cubic RbMnFeCl₆ in F4̄3m was studied in r²SCAN+U+rVV10, where its E_f equals -1.5 eV atom⁻¹.